Q: What does harmonic transition-state theory on r²SCAN+rVV10//rev-vdW-DF2 give for the reaction CH2NCH* → CH2N* + CH* on Al-terminated θ-CuAl2(001) (remark: the same calculation in rev-vdW-DF2 missed its lab check on barriers)?
A: The log10 k$_{fwd}$ (s⁻¹) at 200 °C is -0.8, the log10 k$_{fwd}$ (s⁻¹) at 300 °C is 1.6, the log10 k$_{fwd}$ (s⁻¹) at 400 °C is 3.2 and the log10 of the reverse reaction rate per site in s⁻¹ at unit coverages and 300 °C is -6.3.

Q: What does harmonic transition-state theory on optB88-vdW//rev-vdW-DF2 give for the reaction H2* + F* → HF* + H* on Si/Ti-terminated C54-TiSi2(131) (axes a < b < c) (remark: the same calculation in rev-vdW-DF2 missed its lab check on barriers)?
A: The log10 of the forward rate constant in site⁻¹ s⁻¹ at 200 °C and unit coverages is -5.2, the log10 of the forward rate constant in site⁻¹ s⁻¹ at 300 °C and unit coverages is -2.2, the log10 of the forward rate constant in site⁻¹ s⁻¹ at 400 °C and unit coverages is -0.2 and the log10 of the reverse reaction rate per site in s⁻¹ at unit coverages and 300 °C is 11.3.

Q: What does harmonic transition-state theory on optB88-vdW//rev-vdW-DF2 give for the dissociation of Al(N(CH$_3$)$_2$)Br* into AlBr* and N(CH$_3$)$_2$* on Al-terminated γ-TiAl(110) (remark: the same calculation in rev-vdW-DF2 missed its lab check on barriers)?
A: The log10 k$_{fwd}$ (s⁻¹) at 200 °C is 3.8, the log10 k$_{fwd}$ (s⁻¹) at 300 °C is 5.5, the log10 k$_{fwd}$ (s⁻¹) at 400 °C is 6.7 and the log10 of the reverse reaction rate per site in s⁻¹ at unit coverages and 300 °C is 9.1.

Task: estimate the harmonic transition-state theory on rev-vdW-DF2 result for the surface reaction CH$_3$CHNCH$_3$_ads → CH$_3$CNCH$_3$_ads + H_ads on NiSi(111), Ni/Si termination (remark: this method missed its lab check on barriers).
Answer: log10 k$_{fwd}$ (s⁻¹) at 200 °C 7.7, log10 k$_{fwd}$ (s⁻¹) at 300 °C 8.7, log10 k$_{fwd}$ (s⁻¹) at 400 °C 9.4, log10 of the reverse reaction rate per site in s⁻¹ at unit coverages and 300 °C 6.7 and log10 of the reaction probability per incident gas molecule at 300 °C 0.0